Calculated properties

- N at the 70° (10 $\bar{6}$ $\bar{4}$ 1)/(8 $\bar{6}$ $\bar{2}$ $\bar{9}$) asymmetric GB in hcp Ru, lowest-energy solute arrangement identified, 1.99 per nm²: r2SCAN (remark: not checked against measurements; a lower structure may exist) segregation energy from its most stable site in bulk Ru (negative if bound) (mean per solute atom) -2.11 eV